Calculated properties

According to MACE-MPA-0 (machine-learned potential), trigonal Mg2Hg2SSe3 (P3m1) (cell parameters taken from Mg2Cd2SSe3) has a VRH shear modulus G of 14.26 GPa, a Hill-averaged Young's modulus of 38.71 GPa, an elastic stiffness coefficient c11 of 65.03 GPa, an elastic stiffness coefficient c12 of 38.58 GPa, an elastic stiffness coefficient c13 of 31.03 GPa and an elastic stiffness coefficient c33 of 74.68 GPa.
According to GAM, Cu2AlGaO4 (R-3m) has a VRH shear modulus G of 62.73 GPa, a Hill-averaged Young's modulus of 164.3 GPa, an elastic stiffness coefficient c11 of 237.0 GPa, an elastic stiffness coefficient c12 of 75.26 GPa and an elastic stiffness coefficient c13 of 69.36 GPa.
At the SevenNet-0 (machine-learned potential) level, tetragonal BaPbUCoO6 (P4/nmm) shows a VRH shear modulus G of 42.29 GPa, a Hill-averaged Young's modulus of 107.2 GPa, a max. Γ phonon freq. (computed cell) of 740.7 1/cm, an E − E(F-43m ordering) of 24.94 meV per atom, a Hill-averaged Poisson ratio of 0.267 and a polycrystalline longitudinal elastic wave velocity vl of 4.086 km s⁻¹.
According to vdW-DF2, rhombohedral BeHg2ZnTe4 (beryllium mercury zinc telluride) (R3m) has a VRH shear modulus G of 11.71 GPa, a Hill-averaged Young's modulus of 31.29 GPa, an elastic stiffness coefficient c11 of 44.72 GPa, an elastic stiffness coefficient c12 of 24.37 GPa, an elastic stiffness coefficient c13 of 21.22 GPa and an elastic stiffness coefficient c33 of 66.13 GPa.
According to Stillinger-Weber (force field), trigonal Zn6TeS5 (P31m) has a VRH shear modulus G of 28.76 GPa, a Hill-averaged Young's modulus of 76.67 GPa, an elastic stiffness coefficient c11 of 117.6 GPa, an elastic stiffness coefficient c12 of 58.87 GPa, an elastic stiffness coefficient c13 of 53.84 GPa and an elastic stiffness coefficient c33 of 120.0 GPa.
At the EAM (force field) level, tetragonal Ti-Mo-Ni compound Ti5Mo4Ni (P4/mmm) shows a VRH shear modulus G of 75.09 GPa, a Hill-averaged Young's modulus of 195.0 GPa, an elastic stiffness coefficient c11 of 242.1 GPa, an elastic stiffness coefficient c12 of 126.0 GPa, an elastic stiffness coefficient c13 of 125.6 GPa and an elastic stiffness coefficient c33 of 214.0 GPa.
At the PET-OMAD-S+D3(BJ) (machine-learned potential) level, tetragonal Rb2ZnSnTe4 (rubidium zinc tin telluride) (I-42m) shows a VRH shear modulus G of 15.56 GPa, a Hill-averaged Young's modulus of 38.45 GPa, an elastic stiffness coefficient c11 of 41.62 GPa, an elastic stiffness coefficient c12 of 16.11 GPa, an elastic stiffness coefficient c13 of 12.96 GPa and an elastic stiffness coefficient c33 of 51.27 GPa.
According to PET-OMat-S (machine-learned potential), TaMoB (Cmcm) has a VRH shear modulus G of 158.4 GPa, a Hill-averaged Young's modulus of 395.9 GPa, a Hill-averaged Poisson ratio of 0.250, a polycrystalline longitudinal elastic wave velocity vl of 6.202 km s⁻¹, a transverse acoustic velocity vT in polycrystalline form of 3.580 km s⁻¹ and a Debye temperature from elastic wave velocities of 504.7 K.
At the PET-MAD-S 1.6+D3(BJ) (machine-learned potential) level, cubic ordered Mg0.25Zn0.75Se (P-43m) (cell parameters taken from MgZn3Po4) shows a VRH shear modulus G of 10.39 GPa, a Hill-averaged Young's modulus of 23.70 GPa, an elastic stiffness coefficient c11 of 32.80 GPa, an elastic stiffness coefficient c12 of 0.07 GPa, an elastic stiffness coefficient c44 of 7.60 GPa and a Hill-averaged Poisson ratio of 0.140.
According to PET-OMat-S (machine-learned potential), orthorhombic B3AlP3As (Pmm2) has a VRH shear modulus G of 85.33 GPa, a Hill-averaged Young's modulus of 206.9 GPa, a Hill-averaged Poisson ratio of 0.212, a Vickers hardness (empirical model) of 12.88 GPa, a polycrystalline longitudinal elastic wave velocity vl of 8.401 km s⁻¹ and a transverse acoustic velocity vT in polycrystalline form of 5.077 km s⁻¹.
At the MACE-MPA-0 (machine-learned potential) level, monoclinic Ni-Cu compound Ni7Cu2 (C2/m) shows a VRH shear modulus G of 81.60 GPa, a Hill-averaged Young's modulus of 213.1 GPa, a Hill-averaged Poisson ratio of 0.306, a polycrystalline longitudinal elastic wave velocity vl of 5.722 km s⁻¹, a transverse acoustic velocity vT in polycrystalline form of 3.027 km s⁻¹ and a Debye temperature from elastic wave velocities of 451.0 K.
At the PET-OMat-S (machine-learned potential) level, trigonal Ti-Mo-Co compound TiMo3Co8 (P3m1) shows a VRH shear modulus G of 98.65 GPa, a Hill-averaged Young's modulus of 252.0 GPa, an elastic stiffness coefficient c11 of 349.4 GPa, an elastic stiffness coefficient c12 of 116.8 GPa, an elastic stiffness coefficient c13 of 113.8 GPa and an elastic stiffness coefficient c33 of 312.9 GPa.
According to MACE-MPA-0 (machine-learned potential), tetragonal ordered Ta1.5Nb1.5In (I4mm) has a VRH shear modulus G of 52.74 GPa, a Hill-averaged Young's modulus of 140.9 GPa, an elastic stiffness coefficient c11 of 235.6 GPa, an elastic stiffness coefficient c12 of 94.54 GPa, an elastic stiffness coefficient c13 of 111.0 GPa and an elastic stiffness coefficient c33 of 185.8 GPa.
According to PET-OMAD-S (machine-learned potential), cubic Sr-Ti-Ir-Ga compound SrTiIrGa (F-43m) has a VRH shear modulus G of 15.40 GPa, a Hill-averaged Young's modulus of 44.17 GPa, an elastic stiffness coefficient c11 of 144.8 GPa, an elastic stiffness coefficient c12 of 95.48 GPa, an elastic stiffness coefficient c44 of 11.12 GPa and a Hill-averaged Poisson ratio of 0.434.
At the PET-MAD-S 1.6 (machine-learned potential) level, CaLa3Te4 (Cmmm) shows a VRH shear modulus G of 14.15 GPa, a Hill-averaged Young's modulus of 38.80 GPa, a Hill-averaged Poisson ratio of 0.371, a polycrystalline longitudinal elastic wave velocity vl of 3.382 km s⁻¹, a transverse acoustic velocity vT in polycrystalline form of 1.533 km s⁻¹ and a Debye temperature from elastic wave velocities of 159.9 K.
At the MACE-MPA-0 (machine-learned potential) level, tetragonal Sr2Rh4NiSb3 (strontium rhodium nickel antimonide) (P-4m2) shows a VRH shear modulus G of 28.32 GPa, a Hill-averaged Young's modulus of 76.71 GPa, an elastic stiffness coefficient c11 of 119.6 GPa, an elastic stiffness coefficient c12 of 50.68 GPa, an elastic stiffness coefficient c13 of 83.32 GPa and an elastic stiffness coefficient c33 of 137.8 GPa.